{"compound": "Cu2Mg2Ca (1 0 0) surface", "space_group": "I4/mmm", "system": "8.3 Å thick", "method": "r²SCAN", "surface energy [J/m2]": 0.89}
{"compound": "PtNi3O8", "space_group": "P-3m1", "method": "r2SCAN+rVV10", "remark": "doubtful", "hole mass (harmonic mean over directions) [m_e]": 2.659}
{"compound": "MnZnAc2O6", "space_group": "C2/m", "system": "neutral F interstitial, supercell of 30 atoms", "method": "B3LYP", "remark": "doubtful", "computed widest gap near the Fermi level [eV]": 2.200}
{"compound": "RuFeSrO6", "space_group": "P312", "method": "PET-OMat-S (machine-learned potential)", "bulk modulus [GPa]": 87}
{"compound": "Ag2H2F5", "space_group": "Immm", "method": "HSE06", "remark": "doubtful: it includes the strain energy of another functional's geometry", "formation energy [eV/atom]": -1.29}
{"compound": "TlCrVI6", "space_group": "P312", "system": "(11-20) surface, 14.2 Å film", "method": "HSE06", "remark": "doubtful: it includes the strain energy of another functional's geometry", "surface energy [J/m2]": 0.15}
{"compound": "Mo3TaS6Se2", "space_group": "P-6m2", "system": "I-on-Se substitution, 1/8 substitution", "method": "MACE-MPA-0 (machine-learned potential)", "remark": "doubtful: it includes the strain energy of another functional's geometry", "substitution energy [eV]": 0.87}
{"compound": "Rh5Ta4Mg (1 1 0) surface", "space_group": "P4/mmm", "system": "8.2 Å thick", "method": "r²SCAN", "density of states within about 0.2 eV of the Fermi level [states/eV per atom]": 0.925}
{"compound": "GaTi3C", "space_group": "C2/m", "method": "r²SCAN", "volume [Å³/atom]": 14.2}
{"compound": "Si2S3Se", "space_group": "Cm", "system": "O substituting for S (site 1 of 3), 4.17% O", "method": "HSE12s+SOC", "computed widest gap near the Fermi level [eV]": 3.798, "computed gap between filled and empty levels [eV]": 3.798}
{"compound": "Ta2Ru2C3", "space_group": "P-1", "method": "r2SCAN+SOC", "computed band gap [eV]": 0.00}
{"compound": "Cd5S2SeTe2", "space_group": "Cm", "method": "PBEsol", "electron effective mass [m_e]": 0.06}